Calculated properties

Within r2SCAN+rVV10 shifted to the HSE06 gap, C12H8Cl5NO [#2] is found to have a direct optical absorption onset E_onset at 1 μm⁻¹ of 4.31 eV, a theoretical offset of the absorption onset above the band gap of 0.14 eV, a direct optical absorption onset E_onset at 10 μm⁻¹ of 4.46 eV, an absorption coefficient at 589 nm from direct transitions of 0.00 per μm and a maximum theoretical PV efficiency for a 0.5-micrometer-thick absorber (direct absorption only) of 0.0 %.
Within r2SCAN, Ni6RuCu [#123] is found to have a volume of 11.2 Å3/atom.